LuRu2B2 (I4/mmm); SevenNet-l3i5 (machine-learned potential) (remark: doubtful: this method may have relaxed the cell to another structure than the given one); frequency of the lowest Γ-point optical mode (negative values denote imaginary frequencies) 106.4 1/cm
LaYCuZn (F-43m); PBEsol+SOC; bulk modulus K 63 GPa
Ag2ZrTeO6 (R3); MACE-MPA-0 (machine-learned potential) (remark: doubtful: the cell is unstable against strain in DFT); elastic modulus C11 143.4 GPa; elastic modulus C12 91.47 GPa; elastic modulus C13 40.26 GPa; elastic modulus C33 71.95 GPa; elastic modulus C44 -10.26 GPa
Sr2CoZnO2Se2 (P3m1), -1.5% [11-20] uniaxial strain, lateral dimensions fixed; LDA+U (remark: not the ground state); maximum local spin moment 2.452 μ_B
Mg2In3 (R-3m); HISS (remark: doubtful); N(E) within ~0.2 eV of EF 0.357 states/eV per atom
indium tantalate (C2/m); r2SCAN meta-GGA; calculated band-gap energy 4.13 eV
AlBSb2 (P-4m2); DFT-LDA; cell volume per atom 22.8 A^3/atom
KLu2NbO6 (R3); HSE06 hybrid DFT; calculated band-gap energy 5.31 eV
Ga2AlAs3 (P3m1), (0001)-plane biaxial strain: +2.4%; DFT (PBEsol); cell volume per atom 23.6 A^3/atom
In10PN (P2/m); AM05 (remark: doubtful: the cells may differ in a second way, such as a distortion that only some of them made, so their differences needn't come from the stated change); N(E) within ~0.4 eV of EF 0.349 states/eV per atom
SnGeSeTe (R3m), +3% biaxial (0001) strain at constant perpendicular cell length; HSE06 hybrid DFT; calculated smallest direct gap 0.888 eV
SrCaAgBi (F-43m); r2SCAN meta-GGA; polycrystalline longitudinal sound velocity 3.283 km/s; shear sound speed (polycrystalline) 1.877 km/s; θD^el 199.6 K